Calculated properties

With PBEsol, we obtain for HfO2:Mg (Pca2₁, 3.12% cation-site substitution, 1.56% of O sites vacant for charge balance) ((001) film, +2% biaxial strain, one Hf31MgO63 SQS) (remark: not checked against measurements) a lattice constant a of 5.325 Å, a lattice constant b of 5.116 Å and a lattice constant c of 4.996 Å.